First-principles data

Calculations on the (120) β-Ta3Ge surface with r2SCAN meta-GGA yield a surface formation energy of 2.45 J/m².